When MoPt3Al2 in P4/mmm (on the lattice of MoRh3Al2) is calculated with r2SCAN, the density of states within about 0.2 eV of the Fermi level is 0.587 states/eV per atom.
When tetragonal InGdPtGe2 in I-4m2 is calculated with PBEsol, the density of states within about 0.2 eV of the Fermi level is 0.600 states/eV per atom, the spin polarisation near the Fermi level is -15.41 %, the elastic constant C11 is 148.6 GPa, the elastic constant C12 is 75.55 GPa, the elastic constant C13 is 79.19 GPa and the elastic constant C33 is 124.9 GPa.
When Sc6Al2CN in Fm-3m (-2.4% uniaxial strain along [111]) is calculated with WC, the density of states within about 0.2 eV of the Fermi level is 0.333 states/eV per atom.
When rhombohedral Ti3Cr2 in R-3m is calculated with r2SCAN, the density of states within about 0.2 eV of the Fermi level is 0.790 states/eV per atom.
We ran LDA on monoclinic Zr2SSe2Te in Pm and found that its density of states within about 0.2 eV of the Fermi level is 0.184 states/eV per atom.
We ran HSE06 on tetragonal TaCo2B2 in I4/mmm (-2.25% biaxial strain in the (110) plane, other dimensions held) and found that its density of states within about 0.2 eV of the Fermi level is 0.312 states/eV per atom, its energy relative to the unstrained cell is 25.73 meV/atom and its mean in-plane stress, positive in tension is -20.63 GPa.
We ran r2SCAN+rVV10 on hexagonal Ti3Ir2NiSi3 in P-62m and found that its density of states within about 0.2 eV of the Fermi level is 0.857 states/eV per atom.
We ran LDA on monoclinic InAlSe2Te in Cm (-0.8% biaxial strain in the (001) plane) and found that its density of states within about 0.2 eV of the Fermi level is 0.108 states/eV per atom.